Computed values

## cubic diindium trioxide, complex of a nitrogen atom occupying an oxygen lattice site and a zinc atom occupying an indium lattice site, charge +2, spin 1, on the In site with 6 O at a mean 2.19 Å, about C1 symmetry, nucleus: In with 5 O at 2.10 to 2.17 Å, 2.64 Å from the atom with the most spin
HSE06 results
quadrupolar coupling constant CQ of ¹¹⁵In: 222 MHz
EFG asymmetry parameter η: 0.28
site spin magnetisation (Voronoi-cell integration): 0.016 electrons
p contribution to the site's PAW-sphere spin magnetisation: 0.004 electrons
atomic d spin population ρd (PAW sphere): 0.007 electrons